| formula | symmetry | case | method | remark | isotropic hyperfine constant a$_{iso}$ of ¹³⁹La [MHz] | anisotropic ¹³⁹La hyperfine coupling constant b (A∥ = a + 2b) [MHz] |
|---|---|---|---|---|---|---|
| hexagonal La$_2$O$_3$ | P$\bar{3}$m1, #164 | nearest-neighbor $\mathrm{Si_{La}}$–$\mathrm{Vac_{O}}$ pair, charge 0, spin 1/2, on the O site with 4 La at a mean 2.39 Å, about Cs symmetry, nucleus: La with 6 O at 2.33 to 2.83 Å, 3.87 Å from the atom with the most spin | r²SCAN on HSE06 geometries | hardly checked against measurements for such a metal; this charge is never the stable one; the orbital term is left out, and may be large; the isotropic part lacks core polarization | 194 | 5.77 |